DFT results

1. hexagonal ZnO (P63mc) with Al substituting for 2.78% of the Zn atoms (1.2×10²¹ cm⁻³), periodic neutral impurities, r2SCAN lattice of the undoped host, spin-orbit coupling neglected: HSE06 on r2SCAN geometries (remark: this method missed its lab check) εF − εv 3.587 eV, upward shift of the absorption onset energy 1.218 eV, electron conductivity effective mass 0.439 m_e, unscreened plasma frequency 1.92 eV
2. adsorbed B2H6 on amorphous HfO2 at an OH coverage of 6.7 groups per nm², intact molecule, surface coverage 0.84 nm^-2: HSE06-D3//r2SCAN+rVV10 (remark: not checked against measurements; one small patch, and a learned potential made the glass) adsorption energy (negative if bound) -0.64 eV